Task: estimate the DFT-PBEsol result for monoclinic La3YIn4O12 (No. 6).
Answer: average electron effective mass 0.44 m₀

Q: What does DFT-PBEsol give for cubic Sc5AgS8 (No. 216)?
A: The average electron effective mass is 0.60 m₀.

Task: estimate the DFT-PBEsol result for orthorhombic In2Al2PSb3 (No. 25) (remark: doubtful: two programs disagree under PBEsol).
Answer: average electron effective mass 0.05 m₀

Task: estimate the DFT-PBEsol result for monoclinic ScGe2SbS5 (No. 8).
Answer: average electron effective mass 0.22 m₀

Q: What does OFR2 give for rhombohedral LuInB2O6 (No. 148)?
A: The average electron effective mass is 0.52 m₀.

Q: What does HISS+SOC give for tetragonal MgHgSnPbP4 (No. 82)?
A: The average electron effective mass is 0.10 m₀.

Task: estimate the N12 result for BaCa2SrTaNbO9 (P3m1).
Answer: average electron effective mass 0.95 m₀

Task: estimate the DFT-r2SCAN result for monoclinic Rb2GeF2Cl4 (No. 12).
Answer: average electron effective mass 0.77 m₀

Q: What does DFT-r2SCAN give for orthorhombic K4Br3Cl (No. 44)?
A: The average electron effective mass is 0.49 m₀.

Q: What does DFT-r2SCAN give for monoclinic AuZrAsO5 (No. 15)?
A: The average electron effective mass is 0.66 m₀.

Q: What does BEEF-vdW give for SrMg2As2 (I4/mmm)?
A: The average electron effective mass is 0.27 m₀.

Task: estimate the DFT-r2SCAN result for orthorhombic GaAlSb2 (No. 31).
Answer: average electron effective mass 0.16 m₀

Q: What does DFT-PBEsol give for Al5AsSb4 (Cm)?
A: The average electron effective mass is 0.32 m₀.

Q: What does DFT-PBEsol give for tetragonal Zn4STe3 (No. 121)?
A: The average electron effective mass is 0.10 m₀.

Q: What does WC give for monoclinic NaLuAs2O7 (No. 5)?
A: The average electron effective mass is 0.46 m₀.

Task: estimate the HISS result for In5GaAlAsSb6 (Cm).
Answer: average electron effective mass 0.05 m₀

Q: What does WC give for trigonal K3H2F (No. 164)?
A: The average electron effective mass is 0.56 m₀.

Task: estimate the DFT-r2SCAN result for orthorhombic PbCd3Se2Te2 (No. 38).
Answer: average electron effective mass 0.37 m₀

Task: estimate the DFT-PBEsol result for triclinic GaPS2TeSe (No. 1).
Answer: average electron effective mass 0.70 m₀

Q: What does DFT (LDA) give for tetragonal LaLiOSe (No. 129)?
A: The average electron effective mass is 0.47 m₀.

Q: What does DFT-r2SCAN give for orthorhombic Ga3AlAsSb3 (No. 25)?
A: The average electron effective mass is 0.13 m₀.

Task: estimate the r2SCAN+rVV10 result for Y4GeO8 (C2/m).
Answer: average electron effective mass 0.58 m₀

Task: estimate the HSE12+SOC result for monoclinic ScGe2SbSe2S3 (No. 8).
Answer: average electron effective mass 0.39 m₀

Q: What does DFT-PBEsol give for Ag2InGaBr4I4 (P1)?
A: The average electron effective mass is 0.43 m₀.

Task: estimate the DFT (LDA) result for tetragonal YInP2O8 (No. 119).
Answer: average electron effective mass 0.52 m₀

Q: What does r2SCAN+SOC give for Al3InP2Sb2 (Cm)?
A: The average electron effective mass is 0.37 m₀.

Q: What does rSCAN give for tetragonal Al4P3As (No. 115)?
A: The average electron effective mass is 0.31 m₀.

Q: What does WC give for rhombohedral BaSrTe2 (No. 160)?
A: The average electron effective mass is 0.45 m₀.

Task: estimate the DFT-r2SCAN result for orthorhombic BaPb3S4 (No. 65) (remark: doubtful).
Answer: average electron effective mass 0.20 m₀

Q: What does OFR2 give for tetragonal KGaO2 (No. 122)?
A: The average electron effective mass is 0.38 m₀.

Q: What does SCAN+rVV10 give for monoclinic CdZn2SeTe2 (No. 3)?
A: The average electron effective mass is 0.07 m₀.

Q: What does DFT-PBEsol give for monoclinic Mg3Zn3GeO8 (No. 12)?
A: The average electron effective mass is 0.27 m₀.